SG4 gives a neutral Ag vacancy (13-fold site) in Mg5Ag5Zn2 [C2/m] (36-atom cell, from the pure elements) (remark: doubtful: it includes the strain energy of another functional's geometry) an energy of formation of 1.06 eV. DFT (PBEsol) gives a neutral Cu vacancy in BaCu2Sb2Se6 [P-1] (33-atom cell, from the pure elements) an energy of formation of 0.35 eV. r2SCAN meta-GGA predicts that the V_Al^{×} defect (6-fold site) in hexagonal Al2O3 [P63/mmc, no. 194] (40-atom supercell, Al-rich conditions) has an energy of formation of 12.02 eV. r2SCAN meta-GGA predicts that the V_Zr^{×} defect in tetragonal ordered Hf0.5Zr0.5TaGe [I4mm, no. 107] (30-site supercell, all Δμ = 0 relative to the elemental phases) has an energy of formation of 4.59 eV. DFT (PBEsol) gives the Sc_Zr^{×} defect in hexagonal CScSnZr [P-6m2, no. 187] (32-site supercell, all Δμ = 0 relative to the elemental phases) an energy of formation of 0.31 eV. MACE-MPA-0 (machine-learned potential) predicts that the V_S^{×} defect (next to 3 Sn) in monoclinic S4Se4Sn3Ta [P2/m, no. 10] (24-site supercell, all Δμ = 0 relative to the elemental phases) (remark: doubtful: it includes the strain energy of another functional's geometry) has an energy of formation of 1.32 eV. DFT (PBEsol) gives a neutral Pd vacancy in PdZn3 [C2/m] (32-atom cell, Pd-rich) an energy of formation of 1.84 eV. DFT (PBEsol) predicts that a neutral O interstitial in SnGe9 [Imm2] (30-atom cell, Ge-rich) (remark: doubtful: it relaxed to a cell whose proportions differ from the given one's by over 8%) has an energy of formation of -1.46 eV. r²SCAN+D3(BJ)-ATM+SOC gives the Ga_Cu^{×} defect (5-fold site) in tetragonal Ca2Cu3Ga4Zn [P-4m2, no. 115] (30-site supercell, all Δμ = 0 relative to the elemental phases) an energy of formation of -0.31 eV. OFR2 predicts that a neutral Au vacancy (next to 4 Ag and 8 Au) in Au3Ag2 [P4/m] (30-atom cell, Au-rich) (remark: doubtful: it includes the strain energy of another functional's geometry) has an energy of formation of 0.83 eV. DFT (PBEsol) predicts that the V_Si^{×} defect in hexagonal LaRh6SbSi3 [P-6m2, no. 187] (33-site supercell, all Δμ = 0 relative to the elemental phases) has an energy of formation of 3.65 eV. r2SCAN meta-GGA gives the N_i^{×} defect in cubic MnNi4Pd [F-43m, no. 216] (24-site supercell, all Δμ = 0 relative to the elemental phases) an energy of formation of 0.84 eV. r2SCAN meta-GGA gives the V_O^{×} defect (3-fold site) in monoclinic O4WY [C2/c, no. 15] (24-site supercell, all Δμ = 0 relative to the elemental phases) an energy of formation of 5.38 eV. r2SCAN meta-GGA gives the V_C^{×} defect (site 5 of 6) in trigonal ordered W0.5Mo0.5Si2C3 [P3m1, no. 156] (48-site supercell, all Δμ = 0 relative to the elemental phases) an energy of formation of 2.03 eV. PET-MAD-S 1.6+D3(BJ) (machine-learned potential) gives the V_S^{×} defect (next to 2 Hf and 1 Zr) in triclinic Hf2S10SnZr2 [P-1, no. 2] (30-site supercell, all Δμ = 0 relative to the elemental phases) an energy of formation of 3.40 eV. r²SCAN+SOC predicts that the B_i^{×} defect in hexagonal Ga3PtZr2 [P63/mmc, no. 194] (36-site supercell, all Δμ = 0 relative to the elemental phases) (remark: doubtful: it includes the strain energy of another functional's geometry) has an energy of formation of 1.82 eV.